DFT results

Nb2GaC MAX phase (P63/mmc), (10-10) surface by RPBE → H adsorption energy (RPBE) -0.32 eV, N adsorption energy (RPBE) -0.96 eV, ΔE_H* − ΔE_N* (RPBE) 0.634 eV
pyrochlore Lu2V2O7 (Fd-3m), element: O, face: (1 0 0) by r2SCAN+U → E_f(V_O) at the surface 3.43 eV